Simulation summary

Task: estimate the HSE result for a Si atom (bonded to 1 H at 1.48 Å and 3 Si at 2.35 to 2.36 Å; 1.0 Å into the Si from the interface) in a stack of SiO2 on Si(001) under 1.5% biaxial tension (remark: one small model of the interface).
Answer: ground-state intrinsic atomic orbital (IAO) charge on the silicon atom 0.00 e

Task: estimate the HSE result for a Si atom (bonded to 2 N at 1.79 to 1.82 Å and 2 C at 1.89 to 1.91 Å; 1.4 Å into the 4H-SiC from the interface at the C face (000-1) of 4H-SiC) in a stack of nitrided SiO2 on the polar faces of 4H-SiC (remark: one small model of the interface).
Answer: ground-state intrinsic atomic orbital (IAO) charge on the silicon atom 1.25 e

Q: What does HSE give for a Si atom (bonded to 3 O at 1.61 to 1.64 Å and 1 Si at 2.38 Å; 1.1 Å from the defect's centre; 4.1 Å into the amorphous SiO2 from the interface) at an O vacancy (charge 0; 4.7 Å into the amorphous SiO2 from the interface) in a stack of SiO2 on Si0.75Ge0.25(110) pseudomorphic to Si (remark: one small model of the interface)?
A: The ground-state intrinsic atomic orbital (IAO) charge on the silicon atom is 1.40 e.